Computed values

At the ωB97M-V//ωB97X-D3(BJ) level, the gas-phase dissociation TiCl(NMe2)2⁺ → Ti(NMe2)2⁺ + Cl (remark: not checked against measurements) shows a dissociation energy at 0 K of 4.18 eV. According to ωB97M-V//ωB97X-D3(BJ), the gas-phase dissociation Ti(allyl)Cl3⁻ → TiCl3 + allyl⁻ (remark: not checked against measurements) has a dissociation energy at 0 K of 3.79 eV. According to ωB97M-V//ωB97X-D3(BJ), the gas-phase dissociation IrCp(CO)(PMe3)⁺ → IrCp(PMe3)⁺ + CO (remark: not checked against measurements) has a dissociation energy at 0 K of 2.48 eV. According to ωB97M-V//ωB97X-D3(BJ), the gas-phase dissociation RhCp(thf)⁺ → Rh(thf)⁺ + Cp (thf: tetrahydrofuran) (remark: not checked against measurements) has a dissociation energy at 0 K of 3.60 eV. At the ωB97M-V//ωB97X-D3(BJ) level, the BH(NH2) + NH2⁺ product channel in the gas-phase dissociation of BH(NH2)2⁺ (remark: not checked against measurements) shows a dissociation energy at 0 K of 7.35 eV. At the ωB97M-V//ωB97X-D3(BJ) level, the gas-phase dissociation Ti(NH2)2(NMe2)⁻ → Ti(NH2)(NMe2)⁻ + NH2 (remark: not checked against measurements; a ground state's spin is unsure; spin-contaminated; the ion is at best metastable) shows a dissociation energy at 0 K of 3.63 eV. At the ωB97M-V//ωB97X-D3(BJ) level, the gas-phase dissociation SiCl2(NH2)⁻ → SiCl(NH2)⁻ + Cl (remark: not checked against measurements) shows a dissociation energy at 0 K of 4.86 eV. At the ωB97M-V//ωB97X-D3(BJ) level, the gas-phase dissociation RhMeCl2⁺ → RhMeCl⁺ + Cl (remark: not checked against measurements; a ground state's spin is unsure) shows a dissociation energy at 0 K of 2.12 eV. According to ωB97M-V//ωB97X-D3(BJ), H loss from SeHI⁺ to give SeI⁺ in the gas phase (remark: not checked against measurements) has a dissociation energy at 0 K of 2.83 eV. According to ωB97M-V//ωB97X-D3(BJ), the gas-phase dissociation Hf(OMe)4(CO)⁺ → Hf(OMe)4⁺ + CO (remark: not checked against measurements) has a dissociation energy at 0 K of 0.53 eV. At the ωB97M-V//ωB97X-D3(BJ) level, the gas-phase dissociation SnH2(py)⁻ → SnH(py)⁻ + H (py: pyridine) (remark: not checked against measurements; a ground state's spin is unsure; spin-contaminated) shows a dissociation energy at 0 K of 2.69 eV. According to ωB97M-V//ωB97X-D3(BJ), the gas-phase dissociation SbEt2⁻ → SbEt + C2H5⁻ (remark: not checked against measurements) has a dissociation energy at 0 K of 3.35 eV. At the ωB97M-V//ωB97X-D3(BJ) level, the gas-phase dissociation Sn(nBu)Cl2⁺ → Sn(nBu)Cl + Cl⁺ (remark: not checked against measurements) shows a dissociation energy at 0 K of 8.27 eV. According to ωB97M-V//ωB97X-D3(BJ), the gas-phase dissociation Ge(allyl)Cl3⁻ → GeCl3⁻ + allyl (remark: not checked against measurements) has a dissociation energy at 0 K of 0.16 eV. At the ωB97M-V//ωB97X-D3(BJ) level, the gas-phase dissociation Al(NEtMe)2⁺ → Al(NEtMe)⁺ + NEtMe (remark: not checked against measurements) shows a dissociation energy at 0 K of 3.92 eV. At the ωB97M-V//ωB97X-D3(BJ) level, the gas-phase dissociation TiF4(SMe2)⁻ → TiF4⁻ + Me2S (remark: not checked against measurements) shows a dissociation energy at 0 K of 0.27 eV. At the ωB97M-V//ωB97X-D3(BJ) level, the gas-phase dissociation BMe2(PH3)⁺ → BMe(PH3) + CH3⁺ (remark: not checked against measurements; a ground state's spin is unsure) shows a dissociation energy at 0 K of 8.26 eV. At the ωB97M-V//ωB97X-D3(BJ) level, the gas-phase dissociation MoCpH(CO)⁻ → MoCpH⁻ + CO (remark: not checked against measurements; a ground state's spin is unsure) shows a dissociation energy at 0 K of 2.11 eV. At the ωB97M-V//ωB97X-D3(BJ) level, the Zr(SH)3 + SH⁺ product channel in the gas-phase dissociation of Zr(SH)4⁺ (remark: not checked against measurements) shows a dissociation energy at 0 K of 5.04 eV. According to ωB97M-V//ωB97X-D3(BJ), the gas-phase dissociation HfMe(OMe)⁻ → Hf(OMe) + CH3⁻ (remark: not checked against measurements) has a dissociation energy at 0 K of 3.11 eV. According to ωB97M-V//ωB97X-D3(BJ), the gas-phase dissociation HfCl(OH)2⁺ → Hf(OH)2 + Cl⁺ (remark: not checked against measurements) has a dissociation energy at 0 K of 11.16 eV. According to ωB97M-V//ωB97X-D3(BJ), the gas-phase dissociation SiH2(iPr)⁻ → SiH2⁻ + iPr (remark: not checked against measurements) has a dissociation energy at 0 K of 2.66 eV. According to ωB97M-V//ωB97X-D3(BJ), the AlH + AsH3⁺ product channel in the gas-phase dissociation of AlH(AsH3)⁺ (remark: not checked against measurements) has a dissociation energy at 0 K of 2.74 eV. At the ωB97M-V//ωB97X-D3(BJ) level, the gas-phase dissociation SnMe(NMe2)3⁺ → SnMe(NMe2)2 + NMe2⁺ (remark: not checked against measurements; a ground state's spin is unsure; the ion is taken intact, though it has a lower isomer) shows a dissociation energy at 0 K of 4.35 eV. At the ωB97M-V//ωB97X-D3(BJ) level, the gas-phase dissociation IrCl(CO)⁻ → Ir(CO) + Cl⁻ (remark: not checked against measurements) shows a dissociation energy at 0 K of 3.06 eV. According to ωB97M-V//ωB97X-D3(BJ), the gas-phase dissociation ZrCl3(StBu)⁺ → ZrCl3⁺ + StBu (remark: not checked against measurements) has a dissociation energy at 0 K of 2.57 eV. At the ωB97M-V//ωB97X-D3(BJ) level, H loss from SiH2Br2⁺ to give SiHBr2⁺ in the gas phase (remark: not checked against measurements) shows a dissociation energy at 0 K of 1.06 eV. According to ωB97M-V//ωB97X-D3(BJ), the gas-phase dissociation LaCl2(NMe2)⁺ → LaCl2⁺ + NMe2 (remark: not checked against measurements) has a dissociation energy at 0 K of 2.04 eV. According to ωB97M-V//ωB97X-D3(BJ), the gas-phase dissociation InH2(NHMe)⁻ → InH(NHMe) + H⁻ (remark: not checked against measurements) has a dissociation energy at 0 K of 2.66 eV. According to ωB97M-V//ωB97X-D3(BJ), the gas-phase dissociation GeCl2(OEt)⁻ → GeCl2 + OEt⁻ (remark: not checked against measurements) has a dissociation energy at 0 K of 3.60 eV. At the ωB97M-V//ωB97X-D3(BJ) level, the gas-phase dissociation Cu(OAc)2⁻ (rearranged) → Cu(OAc)⁻ (rearranged) + OAc (remark: not checked against measurements; the double hybrid and the other functionals disagree) shows a dissociation energy at 0 K of 5.05 eV. At the ωB97M-V//ωB97X-D3(BJ) level, the gas-phase dissociation IrCp(C2H4)(CO)⁺ → IrCp(CO)⁺ + C2H4 (remark: not checked against measurements) shows a dissociation energy at 0 K of 2.30 eV.